Relaxed structures from a DFT study of interstitial K in Al8SbAs7 (F-43m)

They can include metastable forms and reference structures, such as a clean host or a free molecule. Learned potentials proposed many of the starting structures, and made any amorphous part.

A periodic cell (Al32As28KSb4, charge +1), relaxed in r2SCAN:
65
Lattice="0 11.485 0 -11.485 0 0 0 0 11.485" pbc="T T T"
Al -4.446 1.276 1.277
Al -1.272 4.447 1.269
Al -10.012 7.191 1.427
Al -7.193 10.009 1.43
Al -9.95 1.461 1.463
Al -7.252 4.251 1.463
Al -4.256 7.25 1.463
Al -1.466 9.951 1.463
As -11.395 2.856 2.857
As -5.803 2.856 2.858
K -2.854 2.86 2.852
As -8.603 5.745 2.856
As -2.859 5.804 2.857
As -11.457 8.6 2.857
As -5.749 8.6 2.858
As -2.862 11.398 2.859
As -8.601 11.453 2.86
Al -7.25 1.46 4.254
Al -9.952 4.251 4.254
Al -7.193 7.186 4.288
Al -1.466 7.25 4.254
Al -10.015 10.008 4.289
Al -4.258 9.951 4.254
Al -1.28 1.273 4.441
Al -4.443 4.437 4.441
As -8.603 2.854 5.746
Sb -11.475 5.728 5.73
As -8.603 8.597 5.731
As -2.861 8.6 5.746
Sb -5.733 11.47 5.734
As -2.86 2.855 5.801
As -5.821 5.814 5.816
As -11.388 11.381 5.816
Al -10.015 1.422 7.191
Al -7.191 4.281 7.188
Al -9.983 7.216 7.22
Al -4.291 7.185 7.189
Al -7.224 9.976 7.222
Al -1.432 10.009 7.189
Al -4.256 1.462 7.25
Al -1.467 4.251 7.251
As -11.457 2.857 8.599
As -5.751 2.854 8.601
As -8.599 5.73 8.596
As -2.859 5.746 8.601
As -11.468 8.602 8.598
As -5.731 8.598 8.599
As -8.604 11.465 8.601
As -2.862 11.452 8.598
Al -1.468 1.461 9.947
Al -4.257 4.251 9.949
Al -7.194 1.421 10.013
Al -10.012 4.285 10.008
Al -7.221 7.218 9.979
Al -1.429 7.19 10.01
Al -9.988 9.983 9.986
Al -4.292 10.01 10.013
As -2.86 2.857 11.393
As -11.378 5.822 11.377
As -5.82 11.381 11.386
As -8.602 2.858 11.453
Sb -5.732 5.73 11.471
As -8.6 8.601 11.465
As -2.859 8.599 11.454
Sb -11.478 11.477 11.476

A periodic cell (Al32As28KSb4, charge +1), relaxed in r2SCAN:
65
Lattice="0 11.485 0 -11.485 0 0 0 0 11.485" pbc="T T T"
Al -7.331 4.13 1.326
Al -4.119 7.339 1.318
Al -4.286 1.394 1.404
Al -1.392 4.284 1.402
Al -10.066 7.176 1.403
Al -7.177 10.068 1.403
Al -10.005 1.459 1.49
Al -1.454 10.009 1.489
As -2.787 5.726 2.847
As -5.734 8.673 2.847
As -5.726 2.792 2.85
As -11.477 2.851 2.859
As -8.669 5.736 2.851
K -5.725 5.737 2.896
As -11.465 8.616 2.854
As -8.614 11.469 2.856
As -2.847 11.482 2.857
Al -7.243 1.464 4.244
Al -9.997 4.221 4.247
Al -1.461 7.242 4.241
Al -4.221 10 4.243
Al -1.39 1.39 4.289
Al -10.074 10.074 4.289
Al -4.153 4.15 4.455
Al -7.314 7.313 4.455
As -8.603 2.858 5.736
Sb -11.476 5.732 5.726
As -2.859 8.602 5.731
As -11.475 11.474 5.739
Sb -5.731 11.476 5.726
As -2.768 2.768 5.817
As -5.733 5.73 5.827
As -8.697 8.697 5.818
Al -10.041 1.421 7.162
Al -7.183 4.28 7.194
Al -10.017 7.21 7.249
Al -4.282 7.18 7.194
Al -1.425 10.037 7.158
Al -4.251 1.444 7.251
Al -1.444 4.247 7.252
Al -7.212 10.017 7.25
As -5.735 2.842 8.599
As -11.463 2.852 8.605
As -8.621 5.726 8.601
As -2.841 5.738 8.598
As -11.48 8.611 8.6
As -5.724 8.621 8.601
As -8.608 11.483 8.603
As -2.85 11.465 8.602
Al -4.206 4.206 9.939
Al -7.254 7.253 9.941
Al -7.156 1.395 10.018
Al -1.483 1.482 9.979
Al -10.068 4.306 10.021
Al -1.393 7.155 10.015
Al -9.979 9.98 9.977
Al -4.307 10.07 10.018
Sb -5.726 5.731 11.348
As -8.678 2.784 11.391
As -2.773 8.688 11.382
As -2.856 2.857 11.477
As -11.473 5.734 11.461
As -8.605 8.607 11.476
Sb -11.47 11.476 11.46
As -5.731 11.475 11.461

A periodic cell (Al32As28KSb4, charge +1), relaxed in r2SCAN:
65
Lattice="0 11.485 0 -11.485 0 0 0 0 11.485" pbc="T T T"
Al -4.32 1.422 1.414
Al -10.008 1.517 1.43
Al -1.433 4.279 1.386
Al -10.046 7.145 1.379
Al -7.145 10.034 1.376
Al -7.247 4.244 1.472
Al -4.276 7.235 1.45
Al -1.521 9.99 1.453
As -8.517 0.089 2.745
As -2.879 0 2.847
As -5.742 2.871 2.84
As -0.01 2.862 2.831
As -8.618 5.743 2.848
As -2.952 5.652 2.777
As -11.483 8.597 2.775
As -5.75 8.607 2.838
Al -1.608 7.083 4.119
Al -9.911 10.214 4.126
Al -7.203 1.513 4.241
Al -9.97 4.205 4.198
Al -4.271 9.991 4.212
Al -1.458 1.458 4.272
Al -4.345 4.28 4.3
Al -7.151 7.15 4.275
As -0.008 0.093 5.72
As -8.601 2.863 5.724
As -2.895 2.865 5.715
Sb -0.009 5.619 5.721
As -5.748 5.724 5.723
As -8.547 8.596 5.711
As -2.943 8.595 5.73
K -11.478 8.651 5.72
Sb -5.747 11.473 5.723
Al -7.154 4.277 7.146
Al -10.043 1.457 7.17
Al -4.288 1.51 7.204
Al -1.531 4.207 7.245
Al -4.343 7.148 7.171
Al -7.225 9.99 7.229
Al -9.884 7.074 7.322
Al -1.588 10.201 7.302
As -5.756 2.862 8.597
As -0.004 2.863 8.609
As -2.884 5.736 8.598
As -5.748 8.602 8.602
As -8.621 11.48 8.59
As -2.972 0.076 8.69
As -8.545 5.648 8.669
As -0.012 8.597 8.661
Al -7.186 1.419 10.026
Al -1.489 1.51 10.009
Al -4.26 4.238 9.973
Al -7.219 7.23 9.997
Al -9.983 9.991 9.99
Al -10.073 4.279 10.057
Al -1.455 7.149 10.055
Al -4.353 10.028 10.062
As -8.611 2.869 11.449
As -5.748 0.003 11.459
As -2.886 2.864 11.473
Sb -5.747 5.727 11.47
As -0.011 5.723 11.461
As -8.607 8.606 11.469
As -2.889 8.605 11.455
Sb -0.006 11.473 11.467

A periodic cell (Al64As56KSb8, charge +1), relaxed in r2SCAN:
129
Lattice="-11.485 0 11.485 0 11.485 11.485 -11.485 11.485 0" pbc="T T T"
Sb -0.002 0.002 0.003
As -2.871 2.87 0.006
Sb -5.739 5.739 0.002
As -2.871 0.004 2.871
As -5.736 2.87 2.872
As -0.006 2.87 2.871
As -2.871 5.735 2.872
As -8.602 5.752 2.871
As -11.473 8.624 2.871
As -5.752 8.602 2.871
As -8.623 11.473 2.871
Al -4.31 4.31 4.311
Al -7.173 7.175 4.319
Al -10.053 10.055 4.318
Al -12.917 12.917 4.311
Sb -5.739 0.001 5.74
As -2.871 2.87 5.737
Sb -11.484 5.743 5.742
As -5.741 5.741 5.741
Sb -0.002 5.739 5.739
As -8.613 8.613 5.738
As -11.485 11.486 5.741
Sb -5.743 11.484 5.743
As -8.602 2.87 5.754
As -14.355 8.623 5.753
As -2.87 8.602 5.753
As -8.623 14.356 5.752
Al -7.174 4.32 7.173
Al -9.988 7.24 7.24
Al -4.319 7.175 7.173
Al -7.239 9.989 7.239
Al -12.909 10.055 7.173
Al -10.053 12.91 7.173
Al -15.732 12.98 7.232
Al -12.979 15.733 7.231
As -11.474 2.87 8.625
As -5.753 2.871 8.602
As -8.614 5.736 8.614
As -14.355 5.752 8.625
As -2.871 5.753 8.602
As -11.49 8.613 8.614
As -5.737 8.613 8.614
As -20.098 11.482 8.614
As -14.356 11.473 8.603
As -8.614 11.49 8.614
As -2.87 11.473 8.624
As -11.474 14.356 8.603
As -5.752 14.356 8.624
As -8.613 17.226 8.613
As -11.483 20.097 8.614
Al -7.24 7.24 9.988
Al -15.776 10.023 10.022
Al -9.989 9.99 9.989
Al -18.69 12.939 10.022
Al -12.963 12.964 9.957
Al -15.75 15.751 9.957
Al -10.022 15.777 10.023
Al -12.937 18.69 10.023
Al -10.054 4.32 10.054
Al -12.909 7.174 10.054
Al -4.318 10.055 10.053
Al -7.173 12.91 10.053
As -17.323 11.39 11.389
As -14.357 14.357 11.411
As -11.393 17.32 11.393
As -8.624 2.87 11.474
As -11.487 5.74 11.487
Sb -5.743 5.744 11.484
As -14.357 8.602 11.475
As -8.614 8.613 11.49
As -2.871 8.624 11.474
Sb -11.485 11.485 11.485
As -5.741 11.486 11.486
As -8.603 14.356 11.475
As -8.613 20.097 11.484
Al -15.943 12.77 12.769
Al -12.771 15.942 12.77
Al -12.917 4.31 12.917
Al -10.054 7.174 12.909
Al -18.69 10.023 12.936
Al -7.174 10.055 12.908
Al -4.31 12.917 12.917
Al -10.022 18.69 12.937
Al -15.732 7.231 12.98
Al -12.963 9.959 12.963
Al -21.48 12.98 12.981
Al -9.957 12.964 12.963
Al -7.231 15.732 12.98
Al -18.753 15.751 12.962
Al -15.749 18.755 12.963
Al -12.979 21.481 12.98
As -8.624 5.752 14.356
As -11.474 8.602 14.357
As -5.753 8.624 14.355
As -14.356 11.412 14.357
As -8.603 11.473 14.357
As -17.298 14.356 14.354
K -14.353 14.355 14.354
As -11.411 14.357 14.357
As -14.355 17.299 14.355
Al -12.98 7.231 15.732
Al -15.749 9.958 15.749
Al -18.753 12.964 15.748
Al -7.231 12.98 15.732
Al -21.48 15.732 15.732
Al -9.957 15.75 15.749
Al -12.963 18.755 15.749
Al -15.732 21.48 15.732
Al -10.021 10.022 15.776
Al -18.688 18.689 15.774
Al -12.768 12.768 15.945
Al -15.939 15.94 15.94
As -20.097 20.097 17.228
As -11.387 11.389 17.324
As -14.354 14.356 17.3
As -17.318 17.319 17.318
Al -12.935 10.022 18.69
Al -10.021 12.938 18.69
Al -18.688 15.777 18.688
Al -21.48 18.715 18.716
Al -15.774 18.689 18.689
Al -18.715 21.481 18.715
Al -15.749 12.964 18.754
Al -12.962 15.75 18.754
As -17.227 20.097 20.098
Al -12.98 12.98 21.481
Al -15.731 15.732 21.48
Al -18.716 18.716 21.48
Al -21.481 21.481 21.482

A periodic cell (Al32As28KSb4, charge +1), relaxed in HSE06:
65
Lattice="0 11.485 0 -11.485 0 0 0 0 11.485" pbc="T T T"
Al -4.444 1.274 1.276
Al -1.271 4.446 1.268
Al -10.011 7.191 1.431
Al -7.194 10.008 1.433
Al -9.955 1.463 1.465
Al -7.25 4.249 1.466
Al -4.254 7.247 1.465
Al -1.469 9.952 1.466
As -11.404 2.857 2.857
As -5.797 2.855 2.859
K -2.856 2.86 2.853
As -8.602 5.744 2.857
As -2.859 5.797 2.856
As -11.458 8.6 2.857
As -5.747 8.599 2.858
As -2.862 11.404 2.859
As -8.602 11.455 2.858
Al -7.249 1.462 4.252
Al -9.955 4.249 4.251
Al -7.194 7.188 4.287
Al -1.468 7.247 4.251
Al -10.013 10.008 4.287
Al -4.255 9.952 4.252
Al -1.279 1.273 4.441
Al -4.443 4.438 4.44
As -8.603 2.856 5.744
Sb -11.477 5.724 5.725
As -8.603 8.599 5.732
As -2.861 8.599 5.744
Sb -5.73 11.471 5.728
As -2.862 2.855 5.795
As -5.823 5.817 5.82
As -11.384 11.378 5.82
Al -10.014 1.426 7.191
Al -4.255 1.462 7.247
Al -1.468 4.249 7.247
Al -7.194 4.28 7.191
Al -9.987 7.215 7.217
Al -4.29 7.188 7.191
Al -7.222 9.98 7.219
Al -1.436 10.008 7.191
As -11.458 2.857 8.599
As -5.747 2.856 8.6
As -8.601 5.732 8.598
As -2.86 5.744 8.599
As -11.469 8.6 8.599
As -5.734 8.599 8.6
As -8.603 11.467 8.6
As -2.86 11.455 8.6
Al -7.194 1.426 10.011
Al -1.468 1.463 9.952
Al -4.254 4.249 9.952
Al -10.011 4.282 10.008
Al -7.219 7.215 9.984
Al -1.434 7.191 10.008
Al -9.987 9.983 9.985
Al -4.29 10.008 10.011
As -2.86 2.858 11.401
As -11.375 5.827 11.372
As -5.823 11.378 11.382
As -8.601 2.857 11.455
Sb -5.728 5.725 11.474
As -8.601 8.601 11.466
As -2.86 8.6 11.455
Sb -11.478 11.474 11.475

A periodic cell (Al32As28KSb4, net moment 1 μB), relaxed in HSE06:
65
Lattice="0 11.485 0 -11.485 0 0 0 0 11.485" pbc="T T T"
As -2.862 2.868 0.002
As -8.614 8.62 0.001
Al -4.284 1.413 1.424
Al -7.358 4.124 1.366
Al -1.414 4.285 1.423
Al -10.068 7.198 1.424
Al -4.122 7.36 1.358
Al -7.197 10.068 1.423
Al -10.001 1.481 1.513
Al -1.483 9.998 1.513
As -2.859 0.011 2.868
As -5.72 2.803 2.863
As -0.003 2.864 2.867
K -5.739 5.742 2.918
As -2.8 5.731 2.857
As -8.678 5.761 2.863
As -11.471 8.623 2.868
As -5.75 8.682 2.858
As -8.618 11.478 2.867
Al -7.259 1.49 4.244
Al -9.991 4.222 4.244
Al -1.487 7.261 4.243
Al -4.22 9.995 4.243
Al -1.409 1.41 4.293
Al -10.072 10.072 4.293
Al -4.142 4.14 4.447
Al -7.342 7.339 4.446
As -11.481 0.001 5.743
As -8.607 2.874 5.75
Sb -11.483 5.74 5.729
As -2.868 8.613 5.749
Sb -5.741 11.483 5.729
As -2.772 2.773 5.834
As -5.739 5.742 5.828
As -8.708 8.709 5.834
Al -10.044 1.437 7.175
Al -7.192 4.289 7.207
Al -4.29 7.191 7.208
Al -1.438 10.044 7.173
Al -4.257 1.459 7.27
Al -1.46 4.253 7.273
Al -10.023 7.224 7.27
Al -7.228 10.021 7.273
As -8.617 0.017 8.617
As -11.464 2.864 8.617
As -5.747 2.856 8.609
As -8.625 5.735 8.609
As -2.853 5.752 8.611
As -5.729 8.629 8.612
As -0.01 8.621 8.612
As -2.86 11.472 8.613
Al -4.211 4.211 9.948
Al -7.271 7.27 9.948
Al -7.166 1.411 10.029
Al -1.498 1.499 9.982
Al -10.071 4.315 10.029
Al -1.409 7.166 10.026
Al -9.983 9.984 9.982
Al -4.315 10.072 10.026
As -8.688 2.794 11.393
Sb -5.741 5.74 11.373
As -2.789 8.692 11.386
Sb -11.483 -0.001 11.48
As -5.738 0.001 11.478
As -11.48 5.744 11.478

A periodic cell (Al32As28KSb4, charge +1), relaxed in DD-RSH-CAM:
65
Lattice="0 11.485 0 -11.485 0 0 0 0 11.485" pbc="T T T"
Al -4.443 1.275 1.277
Al -1.272 4.446 1.269
Al -10.011 7.19 1.431
Al -7.194 10.008 1.433
Al -9.954 1.464 1.466
Al -7.25 4.248 1.466
Al -4.253 7.247 1.466
Al -1.469 9.952 1.466
As -11.405 2.858 2.857
As -5.797 2.855 2.859
K -2.855 2.86 2.853
As -8.601 5.744 2.857
As -2.859 5.797 2.856
As -11.458 8.6 2.857
As -5.747 8.599 2.858
As -2.862 11.405 2.859
As -8.602 11.455 2.858
Al -7.25 1.462 4.252
Al -9.955 4.249 4.251
Al -7.193 7.187 4.287
Al -1.468 7.247 4.251
Al -10.014 10.008 4.287
Al -4.255 9.952 4.252
Al -1.28 1.274 4.44
Al -4.442 4.437 4.439
As -8.603 2.856 5.744
Sb -11.477 5.724 5.725
As -8.603 8.599 5.731
As -2.861 8.599 5.744
Sb -5.73 11.472 5.728
As -2.862 2.855 5.794
As -5.823 5.816 5.82
As -11.385 11.378 5.82
Al -10.014 1.426 7.191
Al -4.255 1.462 7.248
Al -1.469 4.248 7.247
Al -7.194 4.28 7.191
Al -9.986 7.215 7.217
Al -4.29 7.188 7.19
Al -7.222 9.979 7.22
Al -1.436 10.008 7.191
As -11.458 2.857 8.598
As -5.747 2.856 8.6
As -8.601 5.732 8.598
As -2.86 5.744 8.599
As -11.469 8.601 8.599
As -5.734 8.599 8.6
As -8.603 11.467 8.6
As -2.86 11.455 8.6
Al -7.194 1.426 10.011
Al -1.468 1.464 9.952
Al -4.254 4.249 9.952
Al -10.011 4.282 10.008
Al -7.22 7.215 9.983
Al -1.434 7.19 10.009
Al -9.987 9.982 9.984
Al -4.29 10.008 10.011
As -2.859 2.858 11.402
As -11.375 5.827 11.372
As -5.823 11.378 11.382
As -8.601 2.857 11.455
Sb -5.728 5.725 11.474
As -8.601 8.601 11.466
As -2.859 8.6 11.455
Sb -11.478 11.474 11.475

A periodic cell (Al32As28KSb4, net moment 1 μB), relaxed in DD-RSH-CAM:
65
Lattice="0 11.485 0 -11.485 0 0 0 0 11.485" pbc="T T T"
As -2.862 2.868 0.003
As -8.614 8.62 0.002
Al -4.285 1.413 1.424
Al -7.356 4.125 1.366
Al -1.413 4.286 1.423
Al -10.068 7.197 1.424
Al -4.123 7.359 1.358
Al -7.196 10.068 1.423
Al -10.001 1.48 1.514
Al -1.483 9.999 1.513
As -2.859 0.011 2.868
As -5.72 2.803 2.864
As -0.003 2.864 2.868
K -5.739 5.742 2.917
As -2.8 5.732 2.857
As -8.678 5.761 2.864
As -11.47 8.622 2.868
As -5.749 8.681 2.858
As -8.617 11.478 2.867
Al -7.259 1.49 4.244
Al -9.992 4.222 4.245
Al -1.487 7.261 4.243
Al -4.22 9.995 4.243
Al -1.409 1.409 4.293
Al -10.072 10.072 4.293
Al -4.144 4.141 4.447
Al -7.34 7.337 4.446
As -11.481 0.001 5.743
As -8.607 2.874 5.75
Sb -11.483 5.741 5.729
As -2.868 8.613 5.749
Sb -5.74 11.483 5.729
As -2.772 2.773 5.833
As -5.739 5.742 5.828
As -8.709 8.709 5.833
Al -10.044 1.437 7.175
Al -7.192 4.29 7.207
Al -4.291 7.191 7.208
Al -1.438 10.044 7.173
Al -4.258 1.459 7.27
Al -1.46 4.253 7.273
Al -10.023 7.223 7.269
Al -7.228 10.021 7.272
As -8.617 0.017 8.617
As -11.464 2.864 8.617
As -5.747 2.856 8.609
As -8.625 5.735 8.61
As -2.853 5.753 8.611
As -5.729 8.629 8.611
As -0.01 8.621 8.612
As -2.86 11.472 8.613
Al -4.211 4.21 9.948
Al -7.271 7.27 9.948
Al -7.166 1.411 10.03
Al -1.498 1.5 9.982
Al -10.07 4.315 10.03
Al -1.409 7.165 10.027
Al -9.983 9.983 9.982
Al -4.315 10.072 10.027
As -8.687 2.794 11.394
Sb -5.74 5.741 11.372
As -2.789 8.692 11.386
Sb -11.483 -0.001 11.479
As -5.738 0.001 11.478
As -11.48 5.744 11.478
